At the r2SCAN on r2SCAN+rVV10 geometries level, an N atom (in C8H18MoN2; bonded to C and Mo; accepting an H bond from O; one of 2 alike) of the adsorbed product of the step O-Mo(NtBu)2(NMe2)* + H → O-Mo(NtBu)2* + HNMe2 (earlier: Mo(NtBu)2(NMe2)2 binds at O-H and loses NMe2 as HNMe2) on α-cristobalite SiO2(101) with 4.9 Q³ silanols/nm² (adsorption density 0.61 nm⁻²) (remark: the product may have lower forms) shows a ground-state QTAIM charge of N of -1.16 e, a final-state Bader charge of N, including the core-hole charge of -1.07 e, a Bader electrons gained by the adsorbate upon core-hole creation (overestimates the charge transfer) of 0.22 and a spread of initial-state N 1s binding-energy shifts over like sites (maximum minus minimum) of 0.09 eV.
At the r2SCAN level, an extra N atom in amorphous TiSi (in one cell, at the most stable site, with nearby atoms Si 1.80, Ti 2.06, Ti 2.07, Ti 2.19, Ti 2.19, Ti 2.35 Å away) (remark: a learned potential made the glass) shows a Bader effective charge of N of -2.04 e, an estimated partial volume per N atom of 2.2 Å^3 and a largest shift in a host atom's position (one silicon atom) of 0.75 Å.
According to r2SCAN on r2SCAN+rVV10 geometries, an N atom (bonded to H and 2 C, and to Ti of the surface) of intact adsorbed HNMe2 on clean C54-TiSi2(001) (adsorption density 0.64 nm⁻²) (remark: the thin slab distorts; the surface is metastable, as it has a lower form) has a ground-state QTAIM charge of N of -1.21 e, a final-state Bader charge of N, including the core-hole charge of -1.24 e and a Bader electrons gained by the adsorbate upon core-hole creation (overestimates the charge transfer) of 0.33.
At the r2SCAN on r2SCAN+rVV10 geometries level, an N atom (in C2H6N; bonded to 2 C, and to Ge of the surface) of the adsorbed product of the step Ge-H* + SiMe3(NMe2) → Ge-NMe2* + SiHMe3 on Ge(100)-(2×1):H with H–Ge–Ge–H dimers (adsorption density 0.78 nm⁻²) (remark: the product may have lower forms) shows a ground-state QTAIM charge of N of -1.25 e, a final-state Bader charge of N, including the core-hole charge of -1.19 e and a Bader electrons gained by the adsorbate upon core-hole creation (overestimates the charge transfer) of 0.39.
According to r2SCAN on r2SCAN+rVV10 geometries, a surface N atom (bonded to H and 2 Si; donating an H bond to O; 0.3 Å below the adsorbate-free surface's top heavy atom) beside reacted acetylacetone (enol) (split into C5H7O2 (on N and Si) and H (on N)) on clean β-Si3N4(0001) surface (adsorption density 0.67 nm⁻²) (remark: the surface is metastable, as it has a lower form; other products may be lower) has a ground-state QTAIM charge of N of -2.01 e and a final-state Bader charge of N, including the core-hole charge of -1.58 e.
According to r2SCAN, aluminum-site silver (Ag_Al) in wurtzite AlN (No. 186) (charge -2, atom: N with 3 Al at 1.80 to 1.81 Å and 1 Ag at 2.24 Å, 2.2 Å from the defect) has a N Bader charge q (ground state) of -2.23 e and a defect-induced change in the Bader charge on nitrogen of 0.17 e.
At the r2SCAN on r2SCAN+rVV10 geometries level, a surface N atom (bonded to 5 Ti, and to Hf of the adsorbate; level with the adsorbate-free surface's top heavy atom) beside the adsorbed product of the step HfCl3* → HfCl2* + Cl* (earlier: HfCl4 dissociates at its bond to Cl) on bare TiN(100) (coverage 0.86 per nm²) (remark: the product may have lower forms) shows a ground-state QTAIM charge of N of -1.84 e and a final-state Bader charge of N, including the core-hole charge of -1.51 e.
According to r2SCAN on r2SCAN+rVV10 geometries, a surface N atom (bonded to 2 H, and to C of the adsorbate; accepting an H bond from O; 0.3 Å below the adsorbate-free surface's top heavy atom) beside reacted MeCHO (turned into C2H6NO (with NH2 from the slab, on Si)) on amorphous Si2N2O with 1.7 NH2, 3.4 OH and 3.4 NH per nm² (adsorption density 0.85 nm⁻²) (remark: one small patch, and a learned potential made the glass; the surface is metastable, as it has a lower form; other products may be lower) has a ground-state QTAIM charge of N of -1.19 e and a final-state Bader charge of N, including the core-hole charge of -1.25 e.
According to r2SCAN, an interstitial fluorine atom (F_i) in wurtzite GaN (defect charge of +1) has a Bader charge on a single N atom at 1.5 Å from the defect centre of -0.81 e, a Bader charge on a single Ga atom at 1.9 Å from the defect centre of 1.68 e, a Bader charge on a single Ga atom at 2.4 Å from the defect centre of 1.64 e, a Bader charge on a single Ga atom at 2.5 Å from the defect centre of 1.64 e, a Bader charge on a single N atom at 2.5 Å from the defect centre of -1.60 e and a Bader charge on a single N atom at 2.6 Å from the defect centre of -1.60 e.
At the r2SCAN on r2SCAN+rVV10 geometries level, an N atom (in C4H12N2Si; bonded to 2 C and Si) of reacted SiH2(NMe2)2 (split into C4H12N2Si (on Al and Ru) and 2 × H (on Ru)) on bare, unpassivated (110) RuAl (adsorption density 1.00 nm⁻²) (remark: other products may be lower) shows a ground-state QTAIM charge of N of -1.53 e, a final-state Bader charge of N, including the core-hole charge of -1.33 e and a Bader electrons gained by the adsorbate upon core-hole creation (overestimates the charge transfer) of 0.69.
At the r2SCAN on r2SCAN+rVV10 geometries level, an N atom (in C6H18N3Sn; bonded to 2 C and Sn; one of 3 alike) of the adsorbed product of the step Si-H* + Sn(NMe2)4 → Si-Sn(NMe2)3* + HNMe2 on Si(100)-(2×1):H with H–Si–Si–H dimers (adsorption density 0.85 nm⁻²) (remark: the product may have lower forms) shows a ground-state QTAIM charge of N of -1.27 e, a final-state Bader charge of N, including the core-hole charge of -1.19 e and a Bader electrons gained by the adsorbate upon core-hole creation (overestimates the charge transfer) of 0.30.
At the r2SCAN level, an N atom (bonded to 6 Ti at 2.08 to 2.32 Å; 2.1 Å into the electrode from the electrode's outer plane) in a stack of TiN(001)/a-HfO2/TiN(001) MIM structure with 5.2 added oxygen atoms per nm² (remark: one small model of the interface; the stack has a lower, rebuilt form) shows a ground-state QTAIM charge of N of -1.79 e.